Calculated properties

1. SrAg6Al4 (P-6m2): r2SCAN ħω_p (intraband, unscreened) 5.68 eV, lowest unscreened intraband plasma energy over electric-field directions 5.20 eV, lowest plasmon energy ħω_pl 9.94 eV, Q_LSP (−ε′/ε″) at 633 nm 1.0, solar absorptance of an opaque sample 25 %, visible light transmittance of a 10 nm film 32 %
2. YB2C (P42/mbc): r2SCAN ħω_p (intraband, unscreened) 2.19 eV, lowest unscreened intraband plasma energy over electric-field directions 1.83 eV, lowest plasmon energy ħω_pl 17.24 eV, solar absorptance of an opaque sample 53 %, visible light transmittance of a 10 nm film 52 %, hyperbolic window width 0.00 eV
3. FeCo7 (P4/mmm): r2SCAN ħω_p (intraband, unscreened) 7.17 eV, lowest unscreened intraband plasma energy over electric-field directions 6.95 eV, lowest plasmon energy ħω_pl 12.03 eV, Q_LSP (−ε′/ε″) at 633 nm 0.39, solar absorptance of an opaque sample 31 %, visible light transmittance of a 10 nm film 22 %
4. Mg3Zn11 (Immm): r2SCAN ħω_p (intraband, unscreened) 7.69 eV, lowest unscreened intraband plasma energy over electric-field directions 7.43 eV, lowest plasmon energy ħω_pl 11.98 eV, Q_LSP (−ε′/ε″) at 633 nm 0.76, solar absorptance of an opaque sample 18 %, visible light transmittance of a 10 nm film 12 %
5. CaCuSn2 (Cmcm): r2SCAN ħω_p (intraband, unscreened) 4.92 eV, lowest unscreened intraband plasma energy over electric-field directions 2.40 eV, lowest plasmon energy ħω_pl 12.56 eV, solar absorptance of an opaque sample 44 %, visible light transmittance of a 10 nm film 25 %, hyperbolic window width 0.00 eV
6. Ca2LaRh (Cmcm): r2SCAN ħω_p (intraband, unscreened) 1.91 eV, lowest unscreened intraband plasma energy over electric-field directions 1.81 eV, lowest plasmon energy ħω_pl 9.46 eV, Q_LSP (−ε′/ε″) at 633 nm 0.05, solar absorptance of an opaque sample 44 %, visible light transmittance of a 10 nm film 34 %
7. PdCuAgAu (P4mm): r2SCAN ħω_p (intraband, unscreened) 6.78 eV, lowest unscreened intraband plasma energy over electric-field directions 6.68 eV, Q_LSP (−ε′/ε″) at 633 nm 0.79, solar absorptance of an opaque sample 30 %, visible light transmittance of a 10 nm film 32 %, hyperbolic window width 0.00 eV
8. ThRhGa (P-62m): r2SCAN ħω_p (intraband, unscreened) 3.33 eV, lowest unscreened intraband plasma energy over electric-field directions 3.03 eV, lowest plasmon energy ħω_pl 14.67 eV, solar absorptance of an opaque sample 43 %, visible light transmittance of a 10 nm film 25 %, hyperbolic window width 0.00 eV
9. TiPt2Zn2 (Cmmm): r2SCAN ħω_p (intraband, unscreened) 5.33 eV, lowest unscreened intraband plasma energy over electric-field directions 3.55 eV, lowest plasmon energy ħω_pl 13.38 eV, Q_LSP (−ε′/ε″) at 633 nm 0.17, solar absorptance of an opaque sample 42 %, visible light transmittance of a 10 nm film 32 %
10. Mg3Au2Ge (P4/mmm): r2SCAN ħω_p (intraband, unscreened) 8.82 eV, lowest unscreened intraband plasma energy over electric-field directions 8.24 eV, lowest plasmon energy ħω_pl 11.53 eV, Q_LSP (−ε′/ε″) at 633 nm 3.1, solar absorptance of an opaque sample 13 %, visible light transmittance of a 10 nm film 29 %
11. InGa3 (Cmcm): r2SCAN ħω_p (intraband, unscreened) 7.15 eV, lowest unscreened intraband plasma energy over electric-field directions 6.78 eV, lowest plasmon energy ħω_pl 12.85 eV, Q_LSP (−ε′/ε″) at 633 nm 1.6, solar absorptance of an opaque sample 14 %, visible light transmittance of a 10 nm film 8 %
12. Li6CdIn (Amm2): r2SCAN ħω_p (intraband, unscreened) 4.72 eV, lowest unscreened intraband plasma energy over electric-field directions 4.03 eV, lowest plasmon energy ħω_pl 9.84 eV, Q_LSP (−ε′/ε″) at 633 nm 0.82, solar absorptance of an opaque sample 27 %, visible light transmittance of a 10 nm film 35 %
13. TmPt2Si (Pnma): r2SCAN ħω_p (intraband, unscreened) 3.05 eV, lowest unscreened intraband plasma energy over electric-field directions 2.43 eV, lowest plasmon energy ħω_pl 18.63 eV, solar absorptance of an opaque sample 50 %, visible light transmittance of a 10 nm film 24 %, hyperbolic window width 0.00 eV
14. Ag3Au3In (P63/m): r2SCAN ħω_p (intraband, unscreened) 6.47 eV, lowest unscreened intraband plasma energy over electric-field directions 5.83 eV, Q_LSP (−ε′/ε″) at 633 nm 2.9, solar absorptance of an opaque sample 18 %, visible light transmittance of a 10 nm film 43 %, hyperbolic window width 0.00 eV
15. Ta2Co3Ga (P6_3/mmc): r2SCAN ħω_p (intraband, unscreened) 2.94 eV, lowest unscreened intraband plasma energy over electric-field directions 2.41 eV, lowest plasmon energy ħω_pl 19.45 eV, Q_LSP (−ε′/ε″) at 633 nm 0.02, solar absorptance of an opaque sample 40 %, visible light transmittance of a 10 nm film 20 %
16. LaPdAgSn2 (P4/nmm): r2SCAN ħω_p (intraband, unscreened) 4.74 eV, lowest unscreened intraband plasma energy over electric-field directions 3.84 eV, lowest plasmon energy ħω_pl 12.07 eV, Q_LSP (−ε′/ε″) at 633 nm 0.09, solar absorptance of an opaque sample 44 %, visible light transmittance of a 10 nm film 32 %